Relaxed structures from a DFT study of these cases:
- interstitial N in Ni3Si (Pm-3m)
- off-center N on Si's site in Ni3Si (Pm-3m)
- interstitial N next to a vacancy of Ni in Ni3Si (Pm-3m)

They can include metastable forms and reference structures, such as a clean host or a free molecule. Learned potentials proposed many of the starting structures, and made any amorphous part.

A periodic cell (NNi162Si54), relaxed in r2SCAN:
217
Lattice="10.394 0 10.394 0 10.394 10.394 -10.394 0 10.394" pbc="T T T"
Ni -1.738 1.732 3.473
Ni 1.732 1.732 3.527
Ni -5.198 0 5.196
Ni -3.468 1.732 5.199
Ni -0.009 1.732 5.203
Ni -5.195 1.732 6.926
Ni -1.734 1.732 6.933
Ni 1.732 1.732 6.928
Ni 5.199 1.732 6.933
Si -3.465 3.466 6.929
Si -0.001 3.466 6.941
Si 3.466 3.466 6.941
Ni -1.735 5.199 6.933
Ni 1.732 5.199 6.933
Si -0.001 6.929 6.929
Ni -1.731 0 8.663
Ni 1.732 0.001 8.663
Ni 5.196 0 8.663
Ni -6.921 1.732 8.656
Ni -3.461 1.732 8.66
Ni 0.001 1.732 8.663
Ni 3.464 1.732 8.663
Ni 6.926 1.732 8.66
Ni -1.731 3.465 8.663
Ni 1.732 3.464 8.663
Ni 5.196 3.465 8.663
Ni -3.461 5.199 8.659
Ni 0 5.196 8.663
Ni 3.465 5.196 8.663
Ni -1.735 6.926 8.659
Ni 1.732 6.926 8.66
Si 0.001 0.001 10.395
Si 3.463 0.001 10.395
Ni -5.191 1.732 10.385
Ni -1.731 1.732 10.395
Ni 1.732 1.732 10.395
Ni 5.196 1.732 10.395
Si -3.453 3.466 10.393
Si 0.001 3.463 10.395
Si 3.463 3.463 10.395
Si 6.918 3.466 10.393
Ni -1.731 5.196 10.394
Ni 1.732 5.196 10.395
Ni 5.196 5.196 10.394
Si -3.465 6.929 10.393
Si -0.001 6.918 10.393
Si 3.466 6.918 10.393
Ni -1.731 0.001 12.126
Ni 1.732 0.001 12.126
Ni 5.196 0.001 12.126
N -8.662 1.732 12.126
Ni -6.867 1.732 12.126
Ni -3.466 1.732 12.126
Ni 0.001 1.732 12.126
Ni 3.464 1.732 12.126
Ni 6.93 1.732 12.126
Ni 10.332 1.732 12.126
Ni -5.191 3.473 12.126
Ni -1.731 3.464 12.126
Ni 1.732 3.464 12.126
Ni 5.196 3.464 12.126
Ni -6.921 5.203 12.126
Ni -3.461 5.199 12.126
Ni 0.001 5.196 12.126
Ni 3.464 5.196 12.126
Ni 6.926 5.199 12.126
Ni -5.195 6.933 12.126
Ni -1.734 6.926 12.126
Ni 1.732 6.93 12.126
Ni 5.199 6.926 12.126
Ni -3.468 8.66 12.126
Ni -0.009 8.656 12.126
Ni 1.732 10.332 12.126
Ni -1.738 10.385 12.126
Si 0.001 0.001 13.857
Si 3.463 0.001 13.857
Ni -5.191 1.732 13.868
Ni -1.731 1.732 13.858
Ni 1.732 1.732 13.858
Ni 5.196 1.732 13.858
Si -6.856 3.538 13.932
Si -3.453 3.466 13.86
Si 0.001 3.463 13.857
Si 3.463 3.463 13.857
Si 6.918 3.466 13.86
Si 10.32 3.538 13.932
Ni -8.662 5.203 13.868
Ni -5.183 5.211 13.863
Ni -1.731 5.196 13.859
Ni 1.732 5.196 13.858
Ni 5.196 5.196 13.859
Ni 8.647 5.211 13.863
Si -3.465 6.929 13.86
Si -0.001 6.918 13.86
Si 3.466 6.918 13.86
Si 6.929 6.929 13.86
Ni -1.747 8.647 13.863
Ni 5.211 8.647 13.863
Ni -5.198 8.663 13.859
Ni 1.732 8.656 13.868
Si -0.074 10.32 13.932
Si 3.538 10.32 13.932
Ni -1.731 0 15.59
Ni 1.732 0.001 15.59
Ni -6.921 1.732 15.597
Ni -3.461 1.732 15.593
Ni 0.001 1.732 15.59
Ni 3.464 1.732 15.59
Ni -8.662 3.473 15.597
Ni -5.183 3.469 15.605
Ni -1.731 3.465 15.59
Ni 1.732 3.464 15.59
Ni 5.196 3.465 15.59
Ni 8.647 3.469 15.605
Ni -6.925 5.211 15.605
Ni -3.461 5.199 15.593
Ni 0 5.196 15.59
Ni 3.465 5.196 15.59
Ni 6.926 5.199 15.593
Ni 10.39 5.211 15.605
Ni -8.662 6.933 15.593
Ni -5.195 6.933 15.593
Ni -1.735 6.926 15.593
Ni 1.732 6.926 15.593
Ni 5.199 6.926 15.593
Ni 8.659 6.933 15.593
Ni -0.004 8.647 15.605
Ni 3.469 8.647 15.605
Ni -6.929 8.663 15.59
Ni -3.468 8.659 15.593
Ni 6.933 8.659 15.593
Ni -1.747 10.39 15.605
Ni 1.732 10.385 15.597
Ni 5.211 10.39 15.605
Ni -1.734 1.732 17.32
Ni 1.732 1.732 17.324
Si -3.465 3.466 17.323
Si -0.001 3.466 17.312
Si 3.466 3.466 17.312
Ni -5.195 5.199 17.327
Ni -1.735 5.199 17.32
Ni 1.732 5.199 17.32
Ni 5.199 5.199 17.32
Si -6.928 6.929 17.323
Si -3.465 6.929 17.323
Si -0.001 6.929 17.323
Si 3.466 6.929 17.323
Si 6.929 6.929 17.323
Ni -8.662 8.66 17.32
Ni -5.195 8.659 17.32
Ni -1.735 8.659 17.327
Ni 1.732 8.66 17.327
Ni 5.199 8.659 17.327
Ni 8.659 8.659 17.32
Si -3.465 10.393 17.323
Si -0.001 10.393 17.335
Si 3.466 10.393 17.335
Si 6.929 10.393 17.323
Ni -0.009 1.732 19.05
Ni -1.747 3.469 19.041
Ni 1.732 3.473 19.05
Ni 5.211 3.469 19.041
Ni -0.004 5.211 19.041
Ni 3.469 5.211 19.041
Ni -6.925 8.647 19.041
Ni 10.39 8.647 19.041
Ni -8.662 10.385 19.05
Ni -5.183 10.39 19.041
Ni 8.647 10.39 19.041
Ni -3.468 5.199 19.053
Ni -5.195 6.926 19.053
Ni -1.735 6.933 19.053
Ni 1.732 6.933 19.054
Ni 5.199 6.933 19.053
Ni -3.461 8.659 19.053
Ni 0 8.663 19.057
Ni 3.465 8.663 19.057
Ni 6.926 8.659 19.053
Ni 1.732 1.732 20.726
Si -0.074 3.538 20.715
Si 3.538 3.538 20.715
Si -6.856 10.32 20.715
Si 10.32 10.32 20.715
Ni -1.738 1.732 20.779
Ni -1.747 5.211 20.784
Ni 1.732 5.203 20.779
Ni 5.211 5.211 20.784
Si -3.465 6.929 20.787
Si -0.001 6.941 20.787
Si 3.466 6.941 20.787
Ni -5.183 8.647 20.784
Ni 8.647 8.647 20.784
Ni -8.662 8.656 20.779
Ni -1.731 8.663 20.788
Ni 1.732 8.663 20.789
Ni 5.196 8.663 20.788
Si -3.453 10.393 20.787
Si 6.918 10.393 20.787
Ni -1.738 3.473 22.52
Ni 1.732 3.527 22.52
Ni -0.009 5.203 22.52
Ni -1.734 6.933 22.52
Ni 1.732 6.928 22.52
Ni -6.921 8.656 22.52
Ni -3.461 8.66 22.52
Ni 0.001 8.663 22.52
Ni 3.464 8.663 22.52
Ni -5.191 10.385 22.52
Si -0.001 6.941 24.254
Si 3.466 6.941 24.254
Ni -1.731 8.663 24.253
Ni 1.732 8.663 24.252
Si -3.453 10.393 24.254
Si 6.918 10.393 24.254
Ni 0 8.663 25.984
Si -0.001 10.393 27.706
Si 3.466 10.393 27.706

A periodic cell (NNi162Si53), relaxed in r2SCAN:
216
Lattice="10.394 0 10.394 0 10.394 10.394 -10.394 0 10.394" pbc="T T T"
N 0 0.663 0.663
Ni 0 1.924 1.924
Si -3.448 0 3.464
Si 3.448 0 3.464
Si 0 3.57 3.57
Ni -5.184 0 5.193
Ni -1.742 0 5.222
Ni 1.742 0 5.222
Ni 5.184 0 5.193
Ni -3.473 1.738 5.242
Ni 0 1.736 5.177
Ni 3.473 1.738 5.242
Ni -1.739 3.464 5.204
Ni 1.739 3.464 5.204
Ni 0 5.22 5.22
Si -3.476 0 6.94
Si 0 0.004 6.944
Si 3.476 0 6.94
Ni -1.713 1.739 6.938
Ni 1.713 1.739 6.938
Si -3.479 3.464 6.942
Si 0 3.465 6.942
Si 3.479 3.464 6.942
Si 0 6.934 6.934
Ni -3.476 1.725 8.644
Ni 3.476 1.725 8.644
Ni 0 8.63 8.63
Ni -5.226 0 8.663
Ni -1.733 0.002 8.665
Ni 1.733 0.002 8.665
Ni 5.226 0 8.663
Ni -6.968 1.737 8.748
Ni 0 1.737 8.686
Ni 6.968 1.737 8.748
Ni -1.741 3.463 8.669
Ni 1.741 3.463 8.669
Ni -3.475 5.19 8.667
Ni 0 5.188 8.657
Ni 3.475 5.19 8.667
Si -3.476 0.002 10.396
Si 0 0.002 10.396
Si 3.476 0.002 10.396
Ni -5.185 1.726 10.397
Ni -1.756 1.731 10.396
Ni 1.756 1.731 10.396
Ni 5.185 1.726 10.397
Si -3.475 3.457 10.395
Si 0 3.468 10.397
Si 3.475 3.457 10.395
Ni -1.733 5.2 10.394
Ni 1.733 5.2 10.394
Si -3.465 6.922 10.388
Si 0 6.943 10.369
Si 3.465 6.922 10.388
Ni -1.754 8.604 10.368
Ni 1.754 8.604 10.368
Ni -7 1.647 12.041
Ni 7 1.647 12.041
Ni -1.479 10.356 12.049
Ni 1.479 10.356 12.049
Ni -5.185 0.003 12.12
Ni -1.756 0.002 12.125
Ni 1.756 0.002 12.125
Ni 5.185 0.003 12.12
Ni 0 1.712 12.106
Ni -5.261 3.445 12.121
Ni 5.261 3.445 12.121
Ni -8.605 3.481 12.111
Ni -1.707 3.464 12.123
Ni 1.707 3.464 12.123
Ni 8.605 3.481 12.111
Ni -3.483 5.142 12.119
Ni 3.483 5.142 12.119
Ni 0 5.239 12.124
Ni -5.145 6.942 12.125
Ni -1.815 6.909 12.141
Ni 1.815 6.909 12.141
Ni 5.145 6.942 12.125
Ni 0 8.465 12.143
Ni -3.472 1.757 12.151
Ni 3.472 1.757 12.151
Ni -5.261 1.727 13.84
Ni 5.261 1.727 13.84
Si -3.475 0.001 13.852
Si 0 0.003 13.862
Si 3.475 0.001 13.852
Ni -8.605 1.717 13.875
Ni -1.707 1.729 13.858
Ni 1.707 1.729 13.858
Ni 8.605 1.717 13.875
Si -6.931 3.465 13.859
Si -3.473 3.46 13.854
Si 0 3.462 13.856
Si 3.473 3.46 13.854
Si 6.931 3.465 13.859
Ni -8.655 5.204 13.858
Ni -5.194 5.194 13.855
Ni -1.739 5.187 13.857
Ni 1.739 5.187 13.857
Ni 5.194 5.194 13.855
Ni 8.655 5.204 13.858
Si -6.915 6.942 13.858
Si -3.464 6.927 13.861
Si 0 6.902 13.875
Si 3.464 6.927 13.861
Si 6.915 6.942 13.858
Ni -5.183 8.666 13.853
Ni -1.716 8.681 13.857
Ni 1.716 8.681 13.857
Ni 5.183 8.666 13.853
Si 0 10.368 13.965
Ni -3.483 1.725 15.536
Ni 3.483 1.725 15.536
Ni -1.733 -0.001 15.594
Ni 1.733 -0.001 15.594
Ni 0 1.73 15.633
Ni -5.194 3.461 15.588
Ni -1.739 3.462 15.581
Ni 1.739 3.462 15.581
Ni 5.194 3.461 15.588
Ni -6.924 5.192 15.586
Ni -3.465 5.199 15.593
Ni 0 5.191 15.585
Ni 3.465 5.199 15.593
Ni 6.924 5.192 15.586
Ni -8.652 6.928 15.583
Ni -5.196 6.928 15.587
Ni -1.729 6.928 15.587
Ni 1.729 6.928 15.587
Ni 5.196 6.928 15.587
Ni 8.652 6.928 15.583
Ni -6.919 8.667 15.584
Ni -3.459 8.655 15.585
Ni 0 8.655 15.616
Ni 3.459 8.655 15.585
Ni 6.919 8.667 15.584
Ni -5.145 1.731 17.336
Ni -1.815 1.747 17.303
Ni 1.815 1.747 17.303
Ni 5.145 1.731 17.336
Si -3.464 3.467 17.321
Si 0 3.481 17.296
Si 3.464 3.467 17.321
Ni -8.652 5.189 17.322
Ni -5.196 5.193 17.322
Ni -1.729 5.193 17.322
Ni 1.729 5.193 17.322
Ni 5.196 5.193 17.322
Ni 8.652 5.189 17.322
Si -6.922 6.921 17.315
Si -3.466 6.93 17.324
Si 0 6.933 17.327
Si 3.466 6.93 17.324
Si 6.922 6.921 17.315
Ni -8.657 8.641 17.304
Ni 8.657 8.641 17.304
Ni -5.187 8.661 17.318
Ni -1.743 8.659 17.331
Ni 1.743 8.659 17.331
Ni 5.187 8.661 17.318
Si -6.929 10.388 17.316
Si 6.929 10.388 17.316
Ni 0 1.749 18.859
Ni -3.459 5.19 19.049
Ni 0 5.222 19.049
Ni 3.459 5.19 19.049
Ni -8.657 6.91 19.035
Ni 8.657 6.91 19.035
Ni -6.928 8.636 19.03
Ni 6.928 8.636 19.03
Ni -5.183 3.458 19.06
Ni -1.716 3.463 19.075
Ni 1.716 3.463 19.075
Ni 5.183 3.458 19.06
Ni -5.187 6.924 19.055
Ni -1.743 6.937 19.053
Ni 1.743 6.937 19.053
Ni 5.187 6.924 19.055
Ni -3.474 8.674 19.068
Ni 0 8.663 19.057
Ni 3.474 8.674 19.068
Ni -1.479 1.655 20.75
Ni 1.479 1.655 20.75
Si -3.448 3.464 20.788
Si 3.448 3.464 20.788
Si 0 3.571 20.762
Ni -5.184 5.193 20.788
Ni -1.742 5.222 20.788
Ni 1.742 5.222 20.788
Ni 5.184 5.193 20.788
Si -3.476 6.94 20.789
Si 0 6.944 20.792
Si 3.476 6.94 20.789
Ni -5.226 8.663 20.788
Ni -1.733 8.665 20.79
Ni 1.733 8.665 20.79
Ni 5.226 8.663 20.788
Si -6.984 10.367 20.761
Si 6.984 10.367 20.761
Ni -3.473 5.242 22.526
Ni 0 5.177 22.524
Ni 3.473 5.242 22.526
Ni -1.713 6.938 22.527
Ni 1.713 6.938 22.527
Ni -3.476 8.644 22.513
Ni 3.476 8.644 22.513
Ni -6.968 8.748 22.525
Ni 0 8.686 22.525
Ni 6.968 8.748 22.525
Si 0 6.942 24.253
Ni -1.741 8.669 24.251
Ni 1.741 8.669 24.251
Ni 0 8.657 25.976
Si 0 10.369 27.731
Ni -1.754 10.368 29.392
Ni 1.754 10.368 29.392

A periodic cell (NNi162Si53), relaxed in r2SCAN:
216
Lattice="10.394 0 10.394 0 10.394 10.394 -10.394 0 10.394" pbc="T T T"
Ni 0 1.751 1.752
Si 0 0.031 3.45
Si -3.469 0.001 3.469
Si 3.469 0.001 3.469
Ni -1.731 0 5.179
Ni 1.731 0 5.179
Ni -3.467 1.732 5.198
Ni 0 1.736 5.193
Ni 3.467 1.732 5.198
Ni -1.734 3.471 5.209
Ni 1.734 3.471 5.209
Ni 0 5.198 5.2
Si -6.925 0.001 6.925
Si 6.925 0.001 6.925
Ni -5.196 1.732 6.927
Ni -1.733 1.719 6.925
Ni 1.733 1.719 6.925
Ni 5.196 1.732 6.927
Si 0 3.451 6.921
Ni -1.747 3.452 8.647
Ni 1.747 3.452 8.647
Ni 0 5.155 8.645
Ni -5.216 0 8.663
Ni 5.216 0 8.663
Ni -3.469 1.719 8.661
Ni 0 1.733 8.66
Ni 3.469 1.719 8.661
Ni -5.185 3.471 8.66
Ni 5.185 3.471 8.66
Ni -1.699 6.929 8.695
Ni 1.699 6.929 8.695
Si -6.944 0.031 10.394
Si 6.944 0.031 10.394
Ni -5.201 1.736 10.394
Ni -1.734 1.733 10.394
Ni 1.734 1.733 10.394
Ni 5.201 1.736 10.394
Ni -8.642 1.751 10.394
Ni 8.642 1.751 10.394
Si 0 3.444 10.394
Si -3.473 3.451 10.394
Si 3.473 3.451 10.394
Ni -5.194 5.198 10.394
Ni -1.749 5.155 10.394
Ni 1.749 5.155 10.394
Ni 5.194 5.198 10.394
Si 0 6.733 10.394
N 0 9.22 10.394
Ni -5.216 0 12.125
Ni 5.216 0 12.125
Ni -3.469 1.719 12.127
Ni 0 1.733 12.128
Ni 3.469 1.719 12.127
Ni -6.922 1.761 12.132
Ni 6.922 1.761 12.132
Ni -5.185 3.471 12.128
Ni -1.747 3.452 12.141
Ni 1.747 3.452 12.141
Ni 5.185 3.471 12.128
Ni -6.928 5.196 12.125
Ni -3.461 5.21 12.129
Ni 0 5.155 12.143
Ni 3.461 5.21 12.129
Ni 6.928 5.196 12.125
Ni -1.699 6.929 12.093
Ni 1.699 6.929 12.093
Ni -3.462 8.641 12.116
Ni 3.462 8.641 12.116
Ni 0 8.72 12.134
Ni -8.606 0.032 12.182
Ni 8.606 0.032 12.182
Ni -5.196 1.732 13.861
Ni -1.733 1.719 13.863
Ni 1.733 1.719 13.863
Ni 5.196 1.732 13.861
Ni -8.656 1.761 13.866
Ni 8.656 1.761 13.866
Si -6.926 3.475 13.862
Si -3.468 3.462 13.862
Si 0 3.451 13.867
Si 3.468 3.462 13.862
Si 6.926 3.475 13.862
Ni -8.663 5.196 13.86
Ni -5.196 5.201 13.859
Ni -1.735 5.21 13.855
Ni 1.735 5.21 13.855
Ni 5.196 5.201 13.859
Ni 8.663 5.196 13.86
Si -3.465 6.932 13.859
Si 0 6.918 13.876
Si 3.465 6.932 13.859
Ni -1.722 8.641 13.856
Ni 1.722 8.641 13.856
Ni -5.195 8.663 13.857
Ni 5.195 8.663 13.857
Ni -1.731 0 15.61
Ni 1.731 0 15.61
Ni -3.467 1.732 15.59
Ni 0 1.736 15.595
Ni 3.467 1.732 15.59
Ni -5.197 3.467 15.591
Ni -1.734 3.471 15.579
Ni 1.734 3.471 15.579
Ni 5.197 3.467 15.591
Ni -6.929 5.201 15.592
Ni -3.465 5.201 15.59
Ni 0 5.198 15.588
Ni 3.465 5.201 15.59
Ni 6.929 5.201 15.592
Ni -5.197 6.933 15.591
Ni -1.733 6.93 15.599
Ni 1.733 6.93 15.599
Ni 5.197 6.933 15.591
Ni -6.931 8.663 15.593
Ni -3.463 8.663 15.589
Ni 0 8.665 15.591
Ni 3.463 8.663 15.589
Ni 6.931 8.663 15.593
Ni -5.197 10.393 15.591
Ni 5.197 10.393 15.591
Si 0 0.031 17.338
Ni -1.738 1.761 17.316
Ni 1.738 1.761 17.316
Si -6.926 3.462 17.32
Si -3.468 3.475 17.32
Si 0 3.47 17.328
Si 3.468 3.475 17.32
Si 6.926 3.462 17.32
Ni -8.659 5.21 17.327
Ni -5.198 5.201 17.323
Ni -1.731 5.196 17.322
Ni 1.731 5.196 17.322
Ni 5.198 5.201 17.323
Ni 8.659 5.21 17.327
Si -6.929 6.932 17.323
Si -3.463 6.93 17.325
Si 0 6.93 17.325
Si 3.463 6.93 17.325
Si 6.929 6.932 17.323
Ni -8.672 8.641 17.326
Ni 8.672 8.641 17.326
Ni -5.199 8.663 17.326
Ni -1.733 8.669 17.322
Ni 1.733 8.669 17.322
Ni 5.199 8.663 17.326
Si -3.466 10.392 17.322
Si 0 10.392 17.319
Si 3.466 10.392 17.322
Ni -1.788 0.032 19
Ni 1.788 0.032 19
Ni -3.472 1.761 19.05
Ni 0 1.751 19.036
Ni 3.472 1.761 19.05
Ni -1.733 3.473 19.055
Ni 1.733 3.473 19.055
Ni -6.933 5.21 19.053
Ni -3.466 5.196 19.057
Ni 0 5.197 19.058
Ni 3.466 5.196 19.057
Ni 6.933 5.21 19.053
Ni -5.189 6.93 19.055
Ni -1.735 6.93 19.053
Ni 1.735 6.93 19.053
Ni 5.189 6.93 19.055
Ni -6.932 8.641 19.066
Ni 6.932 8.641 19.066
Ni -3.466 8.669 19.055
Ni 0 8.658 19.055
Ni 3.466 8.669 19.055
Ni -1.729 10.393 19.06
Ni 1.729 10.393 19.06
Si 0 3.417 20.788
Si -3.46 3.47 20.788
Si 3.46 3.47 20.788
Ni -1.73 5.197 20.788
Ni 1.73 5.197 20.788
Si -6.912 6.918 20.788
Si -3.463 6.93 20.788
Si 0 6.927 20.788
Si 3.463 6.93 20.788
Si 6.912 6.918 20.788
Ni -8.654 8.72 20.788
Ni -5.197 8.665 20.788
Ni -1.733 8.658 20.788
Ni 1.733 8.658 20.788
Ni 5.197 8.665 20.788
Ni 8.654 8.72 20.788
Si -3.469 10.392 20.788
Si 0 10.391 20.788
Si 3.469 10.392 20.788
Ni -1.733 3.473 22.521
Ni 1.733 3.473 22.521
Ni 0 5.197 22.518
Ni -5.189 6.93 22.521
Ni -1.735 6.93 22.523
Ni 1.735 6.93 22.523
Ni 5.189 6.93 22.521
Ni -3.466 8.669 22.521
Ni 0 8.658 22.521
Ni 3.466 8.669 22.521
Ni -1.729 10.393 22.517
Ni 1.729 10.393 22.517
Si 0 3.47 24.248
Si -3.463 6.93 24.251
Si 0 6.93 24.251
Si 3.463 6.93 24.251
Ni -1.733 8.669 24.254
Ni 1.733 8.669 24.254
Si -3.466 10.392 24.254
Si 0 10.392 24.257
Si 3.466 10.392 24.254
Ni -1.733 6.93 25.977
Ni 1.733 6.93 25.977
Ni 0 8.665 25.985
Si 0 6.918 27.7
Ni 0 8.72 29.442

A periodic cell (NNi161Si54), relaxed in r2SCAN:
216
Lattice="10.394 0 10.394 0 10.394 10.394 -10.394 0 10.394" pbc="T T T"
Ni -1.651 0.016 1.732
Ni -1.651 1.732 3.449
Ni 1.651 1.732 3.506
Ni -5.19 0.002 5.193
Ni -0.012 1.732 5.232
Ni 1.731 3.469 5.199
Si -3.468 0.001 6.93
Si -0.004 -0.001 6.943
Si 3.466 0 6.941
Si 6.926 0.001 6.929
Ni -1.748 1.732 6.939
Ni 1.741 1.732 6.934
Ni 5.195 1.732 6.932
Si -3.468 3.464 6.93
Si -0.004 3.465 6.943
Si 3.466 3.464 6.941
Ni -1.735 5.198 6.934
Ni 1.73 5.197 6.933
Ni -1.736 0.001 8.665
Ni 1.733 0.002 8.665
Ni 5.204 0.002 8.666
Ni -6.936 1.732 8.671
Ni -3.471 1.732 8.67
Ni -0.001 1.732 8.662
Ni 3.47 1.732 8.67
Ni 6.935 1.732 8.672
Ni -1.736 3.464 8.665
Ni 1.733 3.463 8.665
Ni 5.204 3.463 8.666
Ni -0.001 5.194 8.665
Ni 3.466 5.194 8.665
Ni -1.735 6.925 8.661
Ni 1.73 6.926 8.662
Si -3.464 0.001 10.395
Si 0 0.002 10.396
Si 3.47 0.003 10.397
Si 6.944 0.009 10.403
Ni -5.215 1.732 10.396
Ni -1.734 1.732 10.396
Ni 1.733 1.732 10.396
Ni 5.212 1.732 10.402
Si -3.464 3.463 10.395
Si 0 3.462 10.396
Si 3.47 3.461 10.397
Si 6.944 3.456 10.403
Ni -1.736 5.194 10.395
Ni 1.733 5.194 10.396
Ni 5.204 5.193 10.396
Si -3.468 6.929 10.395
Si -0.004 6.916 10.393
Si 3.466 6.917 10.394
Ni 1.731 8.66 10.39
Ni -5.215 0.002 12.126
Ni -1.734 0.002 12.126
Ni 1.733 0.002 12.126
Ni 5.212 0.007 12.126
N -8.787 1.732 12.126
Ni -6.957 1.732 12.126
Ni -3.474 1.732 12.126
Ni 0 1.732 12.126
Ni 3.469 1.732 12.126
Ni 6.983 1.732 12.126
Ni -5.215 3.462 12.126
Ni -1.734 3.463 12.126
Ni 1.733 3.463 12.126
Ni 5.212 3.457 12.126
Ni -6.936 5.187 12.126
Ni -3.471 5.188 12.126
Ni -0.001 5.197 12.126
Ni 3.47 5.188 12.126
Ni 6.935 5.186 12.126
Ni -1.748 6.92 12.126
Ni 1.741 6.925 12.126
Ni 5.195 6.927 12.126
Ni -0.012 8.627 12.126
Ni 1.651 10.353 12.126
Si 6.944 0.009 13.85
Si 6.944 3.456 13.85
Si -3.464 0.001 13.857
Si 0 0.002 13.857
Si 3.47 0.003 13.855
Ni -5.215 1.732 13.856
Ni -1.734 1.732 13.857
Ni 1.733 1.732 13.857
Ni 5.212 1.732 13.851
Si -6.876 3.528 13.922
Si -3.464 3.463 13.857
Si 0 3.462 13.857
Si 3.47 3.461 13.855
Si 10.324 3.534 13.928
Ni -8.663 5.199 13.863
Ni -5.193 5.207 13.86
Ni -1.736 5.194 13.858
Ni 1.733 5.194 13.857
Ni 5.204 5.193 13.857
Ni 8.645 5.209 13.861
Si -3.468 6.929 13.858
Si -0.004 6.916 13.859
Si 3.466 6.917 13.858
Si 6.926 6.93 13.858
Ni -1.749 8.65 13.861
Ni -5.19 8.666 13.857
Ni 1.731 8.66 13.863
Ni 5.201 8.651 13.86
Si -0.07 10.324 13.928
Si 3.518 10.331 13.922
Ni -1.736 0.001 15.588
Ni 1.733 0.002 15.588
Ni -6.936 1.732 15.581
Ni -3.471 1.732 15.582
Ni -0.001 1.732 15.591
Ni 3.47 1.732 15.582
Ni 6.935 1.732 15.58
Ni -5.193 3.466 15.601
Ni -1.736 3.464 15.588
Ni 1.733 3.463 15.588
Ni 5.204 3.463 15.587
Ni 8.645 3.467 15.603
Ni -6.929 5.21 15.604
Ni -3.466 5.197 15.591
Ni -0.001 5.194 15.588
Ni 3.466 5.194 15.588
Ni 6.927 5.2 15.594
Ni 10.389 5.208 15.602
Ni -5.197 6.933 15.592
Ni -1.735 6.925 15.592
Ni 1.73 6.926 15.591
Ni 5.197 6.926 15.592
Ni 8.659 6.934 15.592
Ni 3.465 8.649 15.604
Ni -3.467 8.659 15.594
Ni -0.005 8.651 15.602
Ni 6.928 8.661 15.591
Ni -1.749 10.392 15.603
Ni 1.731 10.39 15.593
Ni 5.201 10.392 15.601
Si -0.004 -0.001 17.31
Si 3.466 0 17.312
Ni -1.748 1.732 17.314
Ni 1.741 1.732 17.319
Ni 5.195 1.732 17.321
Si -3.468 3.464 17.323
Si -0.004 3.465 17.31
Si 3.466 3.464 17.312
Ni -5.197 5.198 17.327
Ni -1.735 5.198 17.319
Ni 1.73 5.197 17.32
Ni 5.197 5.198 17.32
Si -6.93 6.929 17.323
Si -3.466 6.929 17.323
Si -0.002 6.929 17.323
Si 3.464 6.929 17.323
Si 6.928 6.929 17.323
Si 10.392 6.929 17.323
Ni -5.197 8.661 17.32
Ni -1.735 8.661 17.328
Ni 1.73 8.662 17.327
Ni 5.197 8.661 17.327
Ni 8.659 8.661 17.319
Ni -0.012 1.732 19.021
Ni -1.749 3.467 19.044
Ni 5.201 3.466 19.045
Ni -0.005 5.208 19.045
Ni 3.465 5.21 19.043
Ni -6.929 8.649 19.043
Ni 10.389 8.651 19.045
Ni -5.193 10.392 19.045
Ni 8.645 10.392 19.044
Ni 1.731 3.469 19.054
Ni -3.467 5.2 19.053
Ni 6.928 5.197 19.055
Ni -5.197 6.926 19.055
Ni -1.735 6.934 19.055
Ni 1.73 6.933 19.056
Ni 5.197 6.933 19.055
Ni -3.466 8.661 19.055
Ni -0.001 8.665 19.059
Ni 3.466 8.665 19.059
Ni 6.927 8.659 19.053
Ni -8.663 10.39 19.054
Ni 1.651 1.732 20.747
Si -0.07 3.534 20.718
Si 3.518 3.528 20.725
Si -6.876 10.331 20.725
Si 10.324 10.324 20.718
Ni -1.651 1.732 20.804
Ni -1.749 5.209 20.786
Ni 1.731 5.199 20.784
Ni 5.201 5.207 20.786
Si -3.468 6.93 20.789
Si -0.004 6.943 20.787
Si 3.466 6.941 20.788
Ni 8.645 8.65 20.786
Ni -5.193 8.651 20.786
Ni -1.736 8.665 20.789
Ni 1.733 8.665 20.79
Ni 5.204 8.666 20.79
Ni -1.651 3.449 22.52
Ni 1.651 3.506 22.52
Ni -0.012 5.232 22.52
Ni -1.748 6.939 22.52
Ni 1.741 6.934 22.52
Ni 5.195 6.932 22.52
Ni -6.936 8.671 22.52
Ni -3.471 8.67 22.52
Ni -0.001 8.662 22.52
Ni 3.47 8.67 22.52
Ni 6.935 8.672 22.52
Si -0.004 6.943 24.253
Si 3.466 6.941 24.252
Ni -1.736 8.665 24.252
Ni 1.733 8.665 24.251
Ni 1.73 6.933 25.985
Ni -0.001 8.665 25.982
Ni 3.466 8.665 25.982
Ni 1.73 8.662 27.714
